DFT results

MnAl$_{2}$(PO$_{4}$)$_{2}$F$_{2}$·5H$_{2}$O (space group P$\bar{1}$) by r2SCAN+U => net magnetic moment 0.17 μB per atom
IrNi$_{2}$Fe (space group Pmmn) by DFT (r2SCAN) => net magnetic moment 1.34 μB per atom
GdCoIn5 (space group P4/mmm) by DFT (r2SCAN) => net magnetic moment 0.00 μB per atom
SrHg4F12 (space group Im-3) by DFT (r2SCAN) => net magnetic moment 0.03 μB per atom
La3NiRu (space group Pmmn) by DFT (r2SCAN) => net magnetic moment 0.11 μB per atom
Rh$_{4}$Ag$_{3}$SrO$_{12}$ (space group Im$\bar{3}$) by DFT (r2SCAN) => net magnetic moment 0.04 μB per atom
Ni$_{3}$Yb$_{2}$B$_{6}$ (space group Cmmm) by DFT (r2SCAN) => net magnetic moment 0.00 μB per atom
CuTi$_{8}$Sb$_{2}$ (space group C2/m) by DFT (r2SCAN) => net magnetic moment 0.00 μB per atom
PuBaKBr$_{6}$ (space group P4$_{2}$nm) by r2SCAN+U => net magnetic moment 0.56 μB per atom
AgFrF$_{3}$ (space group I4/mcm) by DFT (r2SCAN) => net magnetic moment 0.00 μB per atom
Au$_{7}$Mn (space group I4/mmm) by DFT (r2SCAN) => net magnetic moment 0.56 μB per atom
InYb$_{3}$C (space group Pm$\bar{3}$m) by DFT (r2SCAN) => net magnetic moment 0.43 μB per atom
Pd$_{9}$NiTa$_{2}$ (space group P4/mmm) by DFT (r2SCAN) => net magnetic moment 0.00 μB per atom
In$_{3}$VHf$_{4}$ (space group P4/mmm) by DFT (r2SCAN) => net magnetic moment 0.00 μB per atom
VRb$_{2}$Se$_{5}$ (space group C2) by r2SCAN+rVV10 => net magnetic moment 0.00 μB per atom
PdF$_{2}$ (palladium difluoride) (space group P2$_{1}$/c) by DFT (r2SCAN) => net magnetic moment 0.00 μB per atom
PuY$_{3}$K$_{3}$S$_{8}$ (space group R$\bar{3}$m) by r2SCAN+rVV10 => net magnetic moment 0.27 μB per atom
MnAg$_{2}$SiSe$_{4}$ (space group Pmn2$_{1}$) by r2SCAN+rVV10 => net magnetic moment 0.00 μB per atom
AlVIr$_{2}$ (space group P4/mmm) by DFT (r2SCAN) => net magnetic moment 0.00 μB per atom
FeYbCaN$_{2}$ (space group C2/m) by DFT (r2SCAN) => net magnetic moment 0.00 μB per atom
ordered Sr$_{3.5}$Ca$_{0.5}$MnFe$_{3}$O$_{12}$ (space group Amm2) by r2SCAN+U => net magnetic moment 0.75 μB per atom
NiSbBO5 (space group C2/c) by r2SCAN+U => net magnetic moment 0.00 μB per atom
Ca5Ga2Al (space group I4/mcm) by DFT (r2SCAN) => net magnetic moment 0.01 μB per atom
KF2 (space group C2) by DFT (r2SCAN) => net magnetic moment 0.00 μB per atom
VNpCdO$_{6}$ (space group C2/c) by DFT (r2SCAN) => net magnetic moment 0.00 μB per atom
InMg$_{4}$Sc$_{3}$ (space group Immm) by DFT (r2SCAN) => net magnetic moment 0.00 μB per atom
IrMg$_{2}$BiO$_{8}$ (space group Cmmm) by DFT (r2SCAN) => net magnetic moment 0.00 μB per atom
UNpIr6 (space group P4/mmm) by DFT (r2SCAN) => net magnetic moment 0.00 μB per atom
Ni3VTe2S2 (space group Cmm2) by DFT (r2SCAN) => net magnetic moment 0.25 μB per atom
RuCdO$_{4}$ (space group P2/c) by DFT (r2SCAN) => net magnetic moment 0.00 μB per atom
Au$_{2}$NiFe (space group P4mm) by DFT (r2SCAN) => net magnetic moment 0.97 μB per atom
RuCaO$_{4}$ (space group I4$_{1}$/amd) by DFT (r2SCAN) => net magnetic moment 0.00 μB per atom